DFT results

compound, symmetry, system, method, remark, result
gas-phase dissociative electron attachment e⁻ + SiMe3(CH2tBu) → SiMe2(CH2tBu) + CH3⁻, -, -, PBE0-D3(BJ)//ωB97X-D3(BJ), not checked against measurements, reaction threshold energy from thermochemistry at 0 K 3.79 eV
amorphous TiO2 with 4.1 OH per nm², -, "MoCl5 adsorbed, 1.46 nm² cell", transition-state theory on HSE06-D3(BJ)//r2SCAN+rVV10, not checked against measurements; includes a surface proton's move; one patch of a glass that a learned potential made, "Arrhenius activation energy of molecular desorption at 250 °C 1.51 eV; lg(k_des/s⁻¹), molecular desorption, T = 150 °C 0.3; lg(k_des/s⁻¹), molecular desorption, T = 250 °C 3.8; lg(k_des/s⁻¹), molecular desorption, T = 350 °C 6.1; lg(k_des/s⁻¹), molecular desorption, T = 450 °C 7.7"
WC, P6̄m2, "sodium diffusion via vacancies, at a W lattice site with a paired W vacancy, rich limits bounded by the pure elements or by spontaneously forming vacancies, no competing compounds included", optB86b-vdW on r2SCAN geometries, the same calculation in r2SCAN missed its lab check; may not be converged with the cell's size; diffusion in real samples may be far faster, "Ea for diffusion, equilibrium cv, W-rich 9.19 eV; Ea for diffusion, equilibrium cv, C-rich 8.70 eV"
gas-phase dissociative electron attachment e⁻ + HfCl3(OSiMe3) → HfCl2(OSiMe3) + Cl⁻, -, -, B2GP-PLYP-D3(BJ)//ωB97X-D3(BJ), not checked against measurements, reaction threshold energy from thermochemistry at 0 K 1.84 eV
"e + AlFI → I + AlF+ + 2e (dissociative ionization, gas phase)", -, -, PBE0-D3(BJ)//ωB97X-D3(BJ), not checked against measurements, reaction threshold energy from thermochemistry at 0 K 11.23 eV
third transition state in the aqueous cleavage of the Si-O bond of Si(OH)3-OSn(OH)3 (a cluster model of a silicate of Sn) by HF with H3O⁺, -, "3 further explicit waters, etchant at 1 mol/L, its parts already together, associative path; at this point: Si-O breaks", B3LYP-D4/C-PCM, -, Si–O(leaving group) distance 2.260 Å; magnitude of the imaginary frequency ν‡ 143 cm^-1
a single Cu adatom on one layer of pseudomorphic Nb on W(110), -, -, r2SCAN+rVV10, the added element's arrangement is assumed, "nearest-neighbour distance to Nb at the saddle point for the most facile hop 2.54 Å; adatom height at the transition state of the easiest hop, relative to the clean surface's outermost atom 2.09 Å; Bader charge at the transition state for the most favourable hop -0.42 e; abs(ms) of the adatom from Hirshfeld partitioning, saddle point of the lowest-barrier hop 0.00 μ_B"
amorphous In-Ga-Zn oxide (In:Ga:Zn = 2:1:1), -, "Zn atom (bonded to 3 O; to 4 O without the defect; 1.62 Å from the defect) at an O vacancy (charge 0; the missing O was bonded to 1 Ga and 2 Zn; nearest metals Ga at 1.6 Å, Zn at 1.6 Å, Zn at 2.8 Å, Zn at 3.0 Å and Zn at 3.3 Å)", LAK on r2SCAN geometries, such values missed their lab check; a learned potential made the glass, ⁶⁷Zn quadrupolar coupling constant C_Q 16.8 MHz
gaseous Zr(OEt), -, name: ethoxozirconium, ωB97M-V without VV10//ωB97X-D3(BJ), -, permanent dipole moment (PDM) 1.40 D
NbN, Fm3̄m, "(110)[11̄0] shear loading, all other σij = 0", RPBE, "the same calculation in r2SCAN missed its lab check; in r2SCAN the structure is unstable, or nearly so, even before it's strained; earlier instabilities weren't tested", ideal shear strength (ISS) taken as the first peak in true stress 21.8 GPa
non-crystalline Si₂N₂O, -, "one triplet O2 molecule, lowest-energy solute site in one amorphous cell, centred 2.62 Å from the nearest atom of the solute-free host, minimum solute–host separation r(O–O) = 2.67 Å", PBE0-D3(BJ) on r2SCAN+rVV10 geometries, not checked against measurements; a learned potential made the glass; the search can miss sites where the gas takes an electron or reacts, "gas insertion energy E_ins (w.r.t. the free gas, negative for binding) 0.11 eV"
HBr adsorbed on β-Si3N4(0001) with 6.0 F and 6.0 NH per nm², -, "coverage 0.67 per nm², intact", r2SCAN+rVV10, -, shortest nonbonded Br···F distance between adsorbate Br and surface F 2.97 Å; largest change in Br–H bond distance upon adsorption 0.003 Å
"In-Ga-Zn oxide (amorphous, 1:3:6 metal atomic ratio)", -, "Zn atom (neighbours O at 1.92, 1.97 and 1.99 Å; H at 1.79 Å; nearest metal Zn at 2.88 Å; 1.79 Å from the defect) at an O vacancy holding one H (charge +1; as H on metal; the missing O was bonded to 1 In and 2 Zn; nearest metals Zn at 1.9 Å, In at 2.1 Å, Zn at 2.4 Å, Zn at 3.0 Å and Zn at 3.0 Å)", r2SCAN meta-GGA, "not checked against measurements; a learned potential made the glass; without the cell's charged background, about 0.2 eV higher per unit of positive charge; with the core hole its sign may differ", "Zn 1s binding energy shift in the initial-state approximation, relative to the Zn mean in the pristine film 0.84 eV; defect-induced initial-state shift in the Zn 1s binding energy of the same atom 0.98 eV"
"amorphous Si₄₀O₇₀ (SiOₓ, x = 1.75)", -, "reaction Si-Si + HF → Si-F + H-Si of one molecule with one Si-Si bond, one scissile bond of 2.29 Å chosen for a low-energy transition state, 3 O and 1 Si around the attacked Si, 3 O and 1 Si around the leaving Si at 100°, 109° and 120° to the scissile bond", r2SCAN+rVV10, the glass is a bond-switching model, zero-point correction ΔE_ZPE for the intact molecule adjacent to the bond before reaction (vs. isolated molecule and pristine glass) 0.09 eV; zero-point contribution to the energy of reaction (referenced to the isolated molecule and pristine glass) 0.09 eV
gas-phase reaction Pt(CH3)2(cod) → Pt(CH3)2 + cod, -, "cod: 1,5-cyclooctadiene", rev-vdW-DF2//PBE0-D3(BJ), not checked against measurements, enthalpy change for the reaction at 298 K 222.5 kJ mol⁻¹
"4H-SiC(0001), with one OH on each top Si atom", -, "F atom (bonded to Hf; accepting an H bond from O; one of 3 alike) of intact adsorbed HfF4, coverage 1.02 per nm²", r2SCAN ΔSCF on r2SCAN+rVV10 geometries, "its lab check passed, but had no case like this; an idealized termination", BE(F 1s) relative to E_vac of the surface prior to adsorption (single-line experimental calibration) 689.19 eV
clean Cu(100), -, "etch step SF6(g) → 2 F (each on 2 Cu) + SF4 (on 1 Cu), where the SF4 is held only through its F, with no bond from its S to the surface (SF6 breaking its S-F bond), surface unit cell of 1.01 nm²", r2SCAN+rVV10, not checked against measurements, ΔE_ads before reaction (negative if bound) -0.27 eV; reaction energy ΔEr from the isolated reactants to the product -2.65 eV
"Pca2_1 Hf₀.₅Zr₀.₅O₂:Nb with 12.5% Nb and 3.12% charge-compensating vacancies, both on the cation sublattice", -, "fully relaxed Zr₁₄Hf₁₃Nb₄O₆₄ supercell, one special quasi-random structure", r2SCAN+rVV10, -, mean Z* of Nb 6.13 e; mean Z* of Hf 5.31 e; mean Z* of Zr 5.35 e; mean Z* of O -2.63 e
Zn (single atom) / free-standing pristine 1L 1T-HfSe₂, -, at its landing site, r2SCAN+rVV10, this method missed its lab check, vertical distance from the sheet midplane 4.04 Å
β-Ga2O3, C2/m, "Al on Ga's site next to F on O's site, charge +1, on the Ga site with 6 O at 1.94 to 2.07 Å and the O site with 3 Ga at 1.84 to 1.94 Å, atom: Al with 5 O at 1.85 to 1.98 Å and 1 F at 2.02 Å, part of the defect", HSE06 ΔSCF on r2SCAN geometries, "such values missed their lab check, which had only other elements", Al 2p XPS chemical shift vs. Al on the Ga site (q = 0) 0.80 eV
"a Si dangling bond (backed by one Ge, one O and one Si) near the interface of HfO2/SiO2 on Si0.75Ge0.25(001) strained to Si", -, "0.6 Å into the Si0.75Ge0.25 from interface 1, the upper (001) face of Si0.75Ge0.25 against SiO2, total charge 0, reaction: Si-F + H2O → Si-OH + HF", HISS + transition-state theory with a kT/h prefactor, "one path at one site in one model; more than one step, with one saddle converged; not checked against measurements", log10 of the ZPE-corrected reverse rate constant in s⁻¹ at 125 °C -5.9; log10 of the ZPE-corrected reverse rate constant in s⁻¹ at 400 °C 2.0
W₂C, P3̄1m, "point defect Ag_W, rich conditions defined by equilibrium with the elemental solids or by vacancy formation energies falling to zero, other intermetallic or compound phases disregarded", PBEsol on r2SCAN geometries, not checked against measurements, heat of solution of bulk silver at the W-rich limit 2.50 eV; heat of solution of bulk silver at the C-rich limit 2.39 eV
2H polytype of MoS₂ (P63/mmc) with arsenic replacing 6.25% of the sulfur (2.3×10²¹ dopant atoms per cm³), -, "neutral dopants periodically arranged in the layered bulk, cell fixed to the undoped r2SCAN+rVV10 one, spin-orbit interaction omitted", LAK on r2SCAN+rVV10 geometries, not checked against measurements, energy of the conduction valley at K relative to the band edge (undoped host) 0.039 eV
polar Pca2₁ phase of HfO₂ with 6.25 cat.% Ce, -, "fully relaxed Hf₃₀Ce₂O₆₄ supercell, one special quasi-random structure", r2SCAN+rVV10, not checked against measurements, one third of the trace of the optical dielectric tensor 4.88
amorphous HfO₂ surface with an OH density of 6.7 nm⁻², -, "reaction O-[C5H13O2Si]* + Hf(OtBu)4 → O-Hf(OtBu)3* + [C5H13O2Si]OtBu* (Hf(OtBu)4 = tetrakis(tert-butoxo)hafnium) at a full inhibitor layer of trimethoxy(propyl)silane (bound by Si(nPr)(OMe)3 + H* → SiC5H13O2* + CH4O; 2.5 per nm²), less one molecule per cell,, 1.19 nm² surface unit cell", r2SCAN+rVV10, not checked against measurements; one patch of a glass that a learned potential made, reaction energy from the separated reactants to the adsorbed products 0.33 eV
the gas-phase dissociative ionization e⁻ + IrCp(C2H4) → Ir(C2H4)⁺ + Cp + 2 e⁻, -, -, PBE0-D3(BJ)//ωB97X-D3(BJ), not checked against measurements, reaction threshold energy from thermochemistry at 0 K 11.37 eV
Al2O3 on In-terminated InAs(001), -, O atom (bonded to 2 Al at 1.72 to 1.74 Å with an angle of 126°; 5.6 Å into the amorphous Al2O3 from the interface) in a stack, HSE06 ΔSCF, atoms' shifts narrowly missed their lab check; one small model of the interface, oxygen 1s binding energy minus its average over the interior of the amorphous Al₂O₃ layer -1.05 eV
gas-phase reaction GeH2(thf) → GeH2 + THF, -, thf: tetrahydrofuran, CCSD(T)//PBE0-D3(BJ), not checked against measurements, bond strength as the dissociation enthalpy at T = 298 K 74.9 kJ mol⁻¹
a-WO₃ with 4.1 OH/nm² (W native oxide model), -, "full inhibitor layer of 3-hexyne (bound by hexyne + H* → C6H11*), surface cell area 1.46 nm², 2.7 molecules nm⁻²", r2SCAN+rVV10, one patch of a glass that a learned potential made, widest opening diameter with the most weakly bound molecule removed 4.0 Å; van der Waals surface coverage 0.85; maximum pinhole diameter 2.6 Å; mean z_top of the molecules above the surface 4.0 Å
splitting of surface-bound CH₂CHCH₂ into surface-bound CH₂CHCH and H on the Co/Si-terminated (100) face of CoSi already carrying 13.7 adsorbed silicon atoms per square nanometer, -, 1.17 nm² surface supercell, harmonic transition-state theory on RPBE//rev-vdW-DF2, "the surface itself rearranges; the layer rearranges into a higher form than its reference, and a lower one may exist; the barrier may be far too high, as the path may not begin at the reactant's lowest pose", log10 k_fwd (s⁻¹) at 200 °C -3.9; log10 k_fwd (s⁻¹) at 300 °C -0.7; log10 k_fwd (s⁻¹) at 400 °C 1.5
"In-Ga-Zn oxide (amorphous, 5:1:6 metal atomic ratio)", -, "O atom (neighbours Ga at 1.85 Å (which has 4 O), Zn at 2.03 Å (4 O), In at 2.13 Å (5 O); 3.26 Å from the defect) at an O vacancy (charge +2; the missing O was bonded to 3 In; nearest metals In at 2.3 Å, In at 2.5 Å, In at 3.0 Å, In at 3.2 Å and In at 3.3 Å), broadened by 1 eV, energy scale aligned to the experimental peak of ZnO", r2SCAN with half a core hole, not checked against measurements; a learned potential made the glass; includes a lasting rearrangement of the glass, maximum cross-section σ_max of the 1st of 3 O K-edge absorption peaks 0.98 Mb; X-ray absorption cross-section σ at the 2nd of 3 O K-edge peaks 1.03 Mb; maximum cross-section of the 3rd of 3 peaks in the O K-edge absorption spectrum 0.43 Mb
non-crystalline InGaZnO₄ formed by cooling at 3 kelvin per picosecond, -, "Zn atom (bonded to 4 O at 1.89 to 2.02 Å), defect-free, melt-quenched sample 7", LAK on r2SCAN geometries, "such values missed their lab check; a learned potential made the glass; the sign means little, as η is near 1", ⁶⁷Zn quadrupolar coupling constant C_Q 19.9 MHz